DFT results

When the point defect Nb_W in WHfC (P31m, no. 157) (dopant: Nb, 16.7%) is calculated with DFT-r2SCAN, the lattice parameter a is 5.428 Å, the length of lattice vector c is 4.980 Å, the average distance from the dopant site to its 3 nearest neighbors is 2.192 Å and the change in average atomic volume is 1.227 %.
We ran optPBE-vdW on a VKSe2(11-20) slab (P6_3/mmc, no. 194) (3.5 Å thick) and found that its magnetic moment per atom is 0.5 Bohr magnetons per atom.
When a sheet of Bi2Te3 (Pnma) (2 layers) is calculated with DFT (LDA) (remark: doubtful), the me* is 0.12 m_0.
We ran HISS on Mg2Ag2In (P4/mbm) (remark: doubtful) and found that its DOS within ~0.2 eV of EF is 0.198 states/eV per atom.
When the point defect Vac_P^{×} (4-fold site) in Cu2Y2P3 (P-1, no. 2) (28-atom cell, μi = μi(pure element)) is calculated with DFT-PBEsol, the formation energy is 3.0 eV.
When Al substituting for In in BaCu2InS4 (I-42m) (1 in 4) is calculated with DFT-r2SCAN, the DOS within ~0.4 eV of EF is 0.366 states/eV per atom.
When the point defect Cd_Zn in Zn4Ru (I4/m, no. 87) (1-in-20 replacement) is calculated with BEEF-vdW (remark: doubtful: it includes the strain energy of another functional's geometry), the ΔE_sub is 0.6 eV.
We ran DFT-r2SCAN on CuPd2CaSrGe3 (P1, no. 1) and found that its ΔEf is -0.6 eV atom⁻¹.
When a Ga2GeTe(1 1 0) slab (I-42d, no. 122) (12.6 Å thick) is calculated with DFT (LDA) (remark: doubtful: it includes the strain energy of another functional's geometry), the surface energy γ is 0.7 J/m2.
We ran DFT-r2SCAN on the point defect S_i^{×} in Zn5MgS5Se (Cm, no. 8) (36-atom host supercell) and found that its theoretical largest energy gap near the Fermi level is 2.119 eV and its theoretical energy separation between the highest filled and lowest empty states is 2.119 eV.
We ran DFT (LDA) on a 2D sheet of AlGaSeS (P3m1, no. 156) (1 layer thick) and found that its cleaving energy is 0.2 J/m2.
When the point defect Li_Ta in trirutile VTa2O6 (1-in-8 replacement) is calculated with DFT-r2SCAN (remark: not the ground state), the total spin moment per cell is 8 Bohr magnetons and the largest local magnetic moment (spin contribution) is 1.647 Bohr magnetons.